Computed values

compound & case & functional & remark & Ru 3d5/2 core-level shift with respect to the substrate line [eV] \\
\hline
bare RuAl(110) & surface Ru atom (bonded to 6 Al and 4 Ru, and to C and O of the adsorbate; 0.1 Å above the adsorbate-free surface's top heavy atom; one of 3 alike) beside intact adsorbed W(CO)6, coverage 1.00 per nm² & RPBE ΔSCF on r2SCAN+rVV10 geometries & its lab check passed, but had no case like this; at best metastable, as a reacted form is lower & 0.29 \\